Computed values

GaAl₂PSbAs in P1 was studied in r2SCAN, where its energy of mixing ΔE_mix (reference states: GaAl₂PAs₂ and GaAl₂PSb₂, both in space group Cm) equals 11.76 meV/atom.